* LuBiO2S (P3m1): PET-OMAD-S (machine-learned potential) shear modulus (Hill average) 58.72 GPa, Young's modulus (Hill average) 147.4 GPa, elastic constant C11 175.6 GPa, elastic constant C12 59.27 GPa, elastic constant C13 63.02 GPa, elastic constant C33 182.6 GPa
* NaK$_{2}$I$_{3}$ (P$\bar{3}$m1, trigonal): PET-OMat-S (machine-learned potential) shear modulus (Hill average) 6.30 GPa, Young's modulus (Hill average) 16.00 GPa, elastic constant C11 18.48 GPa, elastic constant C12 7.29 GPa, elastic constant C13 8.29 GPa, elastic constant C33 19.24 GPa